Computed values

When an As vacancy in the interfacial region of pseudomorphic In0.5Al0.5As on In0.5Ga0.5As(001) (8.1 Å from interface 2 on the In0.5Al0.5As side, at a site with 2 Al and 2 In nearest neighbours) is calculated with TASK (remark: one site in one model; one charge is only metastable; the defect moves or rebonds away from this site; includes a wider rearrangement of the stack; not converged with the cell's size; the same calculation in HSE06 missed its lab check), the trap energy ET − EV for the -2/-3 transition, with respect to the In0.5Ga0.5As valence band is 1.08 eV.

We ran HSE06 hybrid DFT on gallium on the arsenic site near the Al2O3/In0.5Ga0.5As(110) interface (0.7 Å into the In0.5Ga0.5As from interface 1, the upper (110) face of In0.5Ga0.5As against Al2O3, at a site bonded to 1 Al + 2 Ga + 1 In) (remark: one site in one model; includes a wider rearrangement of the stack; this method missed its lab check) and found that its trap energy ET − EV for the +1/0 transition, with respect to the In0.5Ga0.5As valence band is 0.02 eV, its (+1/0) charge transition level below the CBM of In0.5Ga0.5As is 0.50 eV, its Fermi level above the amorphous Al2O3 VBM at which charge states +1 and 0 have equal formation energy is 4.12 eV and its energy from the +1/0 transition level up to the amorphous Al2O3 CBM is 1.31 eV.